Task: estimate the scalar-relativistic CCSD(T) result for a single gas-phase pair of neutral Ni and Kr atoms (most stable electronic state found within the spin-unrestricted approach) (remark: unlike r2SCAN's).
Answer: net number of unpaired spins (0.5 Å apart) 0.00

Q: What does detailed balance with unit sticking on r2SCAN+rVV10//rev-vdW-DF2 give for SiI3N(CH3)2 surface species on an WSi2(112) slab (tetragonal, Si-terminated) (remark: the same calculation in rev-vdW-DF2 missed its lab check on binding energies)?
A: The log10 of the desorption rate constant in s⁻¹ (200 °C) is 6.6, the log10 of the desorption rate constant in s⁻¹ (300 °C) is 8.8 and the log10 of the desorption rate constant in s⁻¹ (400 °C) is 10.3.

Task: estimate the B2GP-PLYP-D3(BJ)//ωB97X-D3(BJ) result for the gas-phase electron–CoH(CO)2 collision process yielding the Co(CO)2⁺ fragment ion, a neutral H atom and 2 free electrons (remark: not checked against measurements).
Answer: thermochemical threshold energy at 0 K 8.99 eV

Q: What does r2SCAN + Boltzmann transport with a constant mean free path give for CaPtAs [I41md] (r2SCAN structure) (remark: this method missed its lab check; a component's sign depends on the scattering that is assumed; so anisotropic that a polycrystal's value can lie far from the mean)?
A: The ordinary weak-field Hall coefficient at 295 K (negative if electron-like) (field along a) is 4.58 ×10⁻¹⁰ m³/C, the ordinary weak-field Hall coefficient at 295 K (negative if electron-like) (field along c) is 1.39 ×10⁻¹⁰ m³/C and the ordinary weak-field Hall coefficient at 295 K (negative if electron-like) (averaged over directions) is 3.52 ×10⁻¹⁰ m³/C.